fcc nickel by GGA-PBE → net spin moment 0.64 μB/atom; vs expt.: saturation moment per atom 0.616 μB (extrapolated to 0 K)
Ge2MgO6Zn (R3) by GGA-PBEsol (remark: doubtful) → hole effective mass (harmonic mean over directions) 2.198 m0
NiTi2 (Fm-3m) by AM05 → average DOS within approximately ±0.4 eV of the Fermi level 1.594 states/eV per atom
SSeSn (Cm), freestanding sheet, 2 layers by vdW-DF-C09 → theoretical E_g^dir 0.697 eV